First-principles data

With r2SCAN, we obtain for an O atom (bonded to 1 In, 1 Ga and 2 Zn; 3.47 Å from the defect) at interstitial H (charge +1; as a hydroxyl; nearest metals Zn at 2.4 Å, Ga at 2.5 Å, Ga at 2.6 Å, In at 2.8 Å and In at 3.0 Å) in reduced-density amorphous InGaZnO4 (ρ = 4.75 g cm⁻³) (remark: not checked against measurements; a learned potential made the glass; includes a lasting rearrangement of the glass; without the cell's charged background, about 0.2 eV higher per unit of positive charge; with the core hole its sign may differ) an initial-state O 1s core-level shift (CLS) from the mean O binding energy in the defect-free film of 0.66 eV and an O 1s binding energy shift in the initial-state approximation, relative to the same atom without the defect of 0.31 eV.